Computed values

Formula & Method & Remark & Result \\
\hline
TiIr$_3$ (100) (Pm$\bar{3}$m) deposited on Ba$_2$CaWO$_6$ (110) (I4/m) & r2SCAN+rVV10 & this method failed a lab check: work of separation & work of separation 1.99 J/m² \\
largely disordered Ba$_3$Y/amorphous HfSiO$_4$ stack, with 2 O/nm² at the interface & r2SCAN with HSE06 band edges & a learned potential made the glass; doubtful & hole barrier 5.196 eV \\
AlGaAs$_2$ (100) (P$\bar{4}$m2) [zincblende (110)] deposited on CuInSe$_2$ (110) (I$\bar{4}$2d) & r2SCAN+rVV10 & - & work of separation 1.52 J/m²; shortest distance across 2.35 Å; interface dipole 0.00 eV \\
Co (0001) on top of Zr-terminated SrZrO$_3$ (101) & r2SCAN+rVV10 with HSE06 band edges & - & electron barrier 2.19 eV \\